With DD-PBE0 on HSE06 geometries, we obtain for the Fe$_\text{i}$–H$_\text{i}$ center in Si (elemental silicon) (charge 0, spin 3/2, about Cs symmetry, nucleus: Si with 4 Si at 2.34 to 2.42 Å and 1 Fe at 2.49 Å, 2.49 Å from the atom with the most spin) a spin density integrated over the atom's Voronoi cell of 0.043 electrons.
With r²SCAN on HSE06 geometries, we obtain for C$_\text{O}$ in ferroelectric orthorhombic hafnium(IV) oxide (charge -1, spin 1/2, on the O site with 4 Hf at a mean 2.18 Å, about C1 symmetry, nucleus: C with 4 Hf at 2.13 to 2.21 Å, part of the defect and with the most spin) (remark: the electron may be partly the host's own) a spin density integrated over the atom's Voronoi cell of 0.662 electrons.
Calculations on Cr$_\text{Si}$ in 4H-carborundum (4H polytype, charge +1, spin 1/2, on the hexagonal site of Si, about C1 symmetry, nucleus: Si with 4 C at 1.88 to 1.90 Å, 3.1 Å from the atom with the most spin, mean of 2 alike) with r²SCAN on HSE06 geometries yield a spin density integrated over the atom's Voronoi cell of 0.013 electrons.
Calculations on a vacancy of O next to a vacancy of O in Si2N2O (Cmc21) (charge +1, spin 1/2, about Cs symmetry, nucleus: Si with 1 O at 1.63 Å and 3 N at 1.71 to 1.76 Å, 2.94 Å from the atom with the most spin, mean of 2 alike) with PBEsol on HSE06 geometries (remark: this charge is never the stable one) yield a spin density integrated over the atom's Voronoi cell of 0.004 electrons.